DFT results

Task: estimate the r²SCAN+rVV10 result for monoclinic BeGeW2Te6 (Cm, no. 8).
Answer: largest atomic magnetic moment 0.42 μ_B, magnetization 0.05 T, absolute spin polarisation at the Fermi level 17 % and energy change from FM to the most stable non-FM ordering 5 meV per magnetic atom

Task: estimate the r2SCAN result for U2TiC2 (C2/m) (remark: the magnetic order is undecided).
Answer: largest atomic magnetic moment 0.28 μ_B, magnetization 0.00 T, absolute spin polarisation at the Fermi level 0.00 % and energy change from FM to the most stable non-FM ordering -1 meV per magnetic atom

Task: estimate the r²SCAN+rVV10 result for CoRhBi (Cmcm).
Answer: largest atomic magnetic moment 2.17 μ_B, magnetization 0.00 T, absolute spin polarisation at the Fermi level 0.00 % and energy change from FM to the most stable non-FM ordering -5 meV per magnetic atom

Q: What does r2SCAN give for orthorhombic AuPdV (Imm2, no. 44)?
A: The largest atomic magnetic moment is 1.94 μ_B, the magnetization is 0.00 T, the absolute spin polarisation at the Fermi level is 0.00 % and the energy change from FM to the most stable non-FM ordering is -167.6 meV per magnetic atom.

Q: What does r²SCAN+U+rVV10 give for orthorhombic MoCrF7 (Cmcm, no. 63) (remark: the magnetic order is undecided)?
A: The largest atomic magnetic moment is 2.39 μ_B, the magnetization is 0.00 T and the energy change from FM to the most stable non-FM ordering is -19 meV per magnetic atom.

Q: What does r²SCAN+U give for CuMg9O10 (C2/m)?
A: The largest atomic magnetic moment is 0.72 μ_B, the magnetization is 0.00 T and the energy change from FM to the most stable non-FM ordering is -1 meV per magnetic atom.

Q: What does HSE06 give for monoclinic Fe4MgO7 (C2/c, no. 15)?
A: The largest atomic magnetic moment is 3.76 μ_B, the magnetization is 0.00 T and the energy change from FM to the most stable non-FM ordering is -233 meV per magnetic atom.

Q: What does r2SCAN give for orthorhombic RuCu2O6 (Pbcn, no. 60)?
A: The largest atomic magnetic moment is 0.81 μ_B, the magnetization is 0.00 T and the absolute spin polarisation at the Fermi level is 0.00 %.

Q: What does r2SCAN give for Ta4MnFe (P4/mmm)?
A: The largest atomic magnetic moment is 1.68 μ_B, the magnetization is 0.09 T, the absolute spin polarisation at the Fermi level is 12 % and the energy change from FM to the most stable non-FM ordering is 5.7 meV per magnetic atom.

Q: What does r2SCAN give for orthorhombic GaMnSi (Imma, no. 74)?
A: The largest atomic magnetic moment is 2.32 μ_B, the magnetization is 0.00 T, the absolute spin polarisation at the Fermi level is 0.00 % and the energy change from FM to the most stable non-FM ordering is -99 meV per magnetic atom.

Q: What does r2SCAN give for Ca2NiAg (C2/m) (remark: the magnetic order is undecided)?
A: The largest atomic magnetic moment is 0.20 μ_B, the magnetization is 0.01 T, the absolute spin polarisation at the Fermi level is 13 % and the energy change from FM to the most stable non-FM ordering is 0.0 meV per magnetic atom.

Task: estimate the r2SCAN result for Sr3CoNbN4 (P-42m) (remark: the magnetic order is undecided).
Answer: largest atomic magnetic moment 1.71 μ_B, magnetization 0.14 T, absolute spin polarisation at the Fermi level 66 % and energy change from FM to the most stable non-FM ordering 0.0 meV per magnetic atom

Q: What does r²SCAN+rVV10 give for trigonal SnNiTe3 (P3, no. 143) (remark: the magnetic order is undecided)?
A: The largest atomic magnetic moment is 0.21 μ_B, the magnetization is 0.01 T and the absolute spin polarisation at the Fermi level is 2 %.

Task: estimate the r2SCAN result for rhombohedral PdFe6 (R-3, no. 148).
Answer: largest atomic magnetic moment 2.91 μ_B, magnetization 2.29 T, absolute spin polarisation at the Fermi level 56 % and energy change from FM to the most stable non-FM ordering 231 meV per magnetic atom

Q: What does r²SCAN+U+rVV10 give for monoclinic V2SnO5 (P21/c, no. 14)?
A: The largest atomic magnetic moment is 1.49 μ_B, the magnetization is 0.00 T and the energy change from FM to the most stable non-FM ordering is -8 meV per magnetic atom.

Q: What does r2SCAN give for hexagonal Zn3Ti2Ge (P63/mmc, no. 194)?
A: The largest atomic magnetic moment is 0.87 μ_B, the magnetization is 0.00 T, the absolute spin polarisation at the Fermi level is 0.00 % and the energy change from FM to the most stable non-FM ordering is -13.7 meV per magnetic atom.